Sn2S3 (space group C2/m, no. 12); r²SCAN+rVV10; lowest optical phonon at the zone centre (negative if imaginary): 46.86 cm⁻¹
CuCaO2 (space group P4/mmm, no. 123), ε_biax = -0.8% in the (110) plane; optB86b-vdW; volume: 11.5 Å³/atom
ScLaSe2 (space group R3m, no. 160); HSE06 hybrid DFT; formation energy: -1.96 eV/atom
Bi2O2Te (space group I4/mmm, no. 139), ε_[001] = +1%, uniaxial; PET-MAD-S 1.6 (machine-learned potential) (remark: without LO-TO splitting); highest zone-center phonon: 395 cm-1
HfPt2S6 (space group R-3); HSE06+D3(BJ); volume: 19.0 Å³/atom
Co3Fe2Mn (space group P4/mmm, no. 123); MACE-MPA-0 (machine-learned potential); shear modulus (Hill average): 101.6 GPa; Young's modulus (Hill average): 261.3 GPa; elastic constant C11: 292.4 GPa; elastic constant C12: 156.7 GPa; elastic constant C13: 162.8 GPa; elastic constant C33: 279.6 GPa
NiFeMn (space group Imm2, no. 44); r2SCAN meta-GGA; magnetic moment: 2.31 μB/atom
NiPt2Mo (space group P4/mmm, no. 123); HSE06 hybrid DFT; elastic constant C13: 133.8 GPa; elastic constant C33: 209.2 GPa; elastic constant C44: 132.8 GPa; largest spin moment on one atom: 1.774 μB; Poisson's ratio (Hill average): 0.265; longitudinal speed of sound in a polycrystal: 4.560 km/s
Pd5Co (space group P-62m, no. 189), biaxially strained by +2.25% in the (10-10) plane, cell otherwise fixed; MS-B86bl (remark: doubtful: the cells may be in different spin or electronic states, so their differences needn't come from the stated change); density of states within about 0.2 eV of the Fermi level: 1.147 states/eV per atom; spin polarisation near the Fermi level: -63.05 %; largest spin moment on one atom: 2.372 μB
RbCsSb2STe3 (space group P1, no. 1); r²SCAN+D3(BJ)-ATM; hole mass (harmonic mean over directions): 1.867 m_e
GaGeTe (space group C2/m), +2.25% uniaxial strain along [100]; PBE0-1/3; theoretical smallest direct gap: 1.525 eV
BiCu2LaO2Te2 (space group P4mm, no. 99); MS-B86bl; volume: 20.0 Å³/atom
PbHgCs2Cl6 (space group Fm-3m, no. 225); PET-MAD-S 1.6 (machine-learned potential); lowest optical phonon at the zone centre (negative if imaginary): -51.65 cm⁻¹
Ag4Nb (space group I4/m, no. 87), keeping the NbPd4 lattice; GGA-PBEsol; density of states within about 0.2 eV of the Fermi level: 0.978 states/eV per atom
GaCu2Zr (space group P4/mmm, no. 123); PET-OMAD-S (machine-learned potential) (remark: without LO-TO splitting); highest zone-center phonon: 227 cm-1
ordered Sr0.5Ca0.5Si2 (space group P-3m1, no. 164); WC; density of states within about 0.2 eV of the Fermi level: 0.200 states/eV per atom
orthorhombic GaLaO3 (space group Pnma, no. 62); r2SCAN meta-GGA; mean electronic relative permittivity: 4.631; long-wavelength refractive index (mean over directions): 2.152
W2RhCo (space group I4/mmm); MACE-MPA-0 (machine-learned potential); elastic constant C44: 162.2 GPa; Poisson's ratio (Hill average): 0.306
TiRb2BrCl5 (space group I4mm, no. 107); PET-OMAD-S (machine-learned potential); bulk modulus: 12 GPa
MoVSi2C4 (space group P3m1, no. 156); HSE06 hybrid DFT; formation energy: 0.06 eV/atom
TaRe (space group Pm-3m); r2SCAN meta-GGA; formation energy: -0.50 eV/atom
MgZnS2 (space group P3m1); r2SCAN meta-GGA; lowest optical phonon at the zone centre (negative if imaginary): 79.55 cm⁻¹; mean lattice thermal conductivity at 300 K: 17.38 W/(m K); lattice thermal conductivity across the c axis at 300 K: 18.54 W/(m K); lattice thermal conductivity along the c axis at 300 K: 15.07 W/(m K); mean lattice thermal conductivity at 300 K with a single isotope of each element: 18.16 W/(m K)
Mn2WSi (space group Fm-3m, no. 225); mBEEF; volume: 11.6 Å³/atom
AlSF (space group P4/nmm, no. 129); HSE06 hybrid DFT (remark: doubtful: so small a gap may close between the k-points); theoretical band gap: 0.08 eV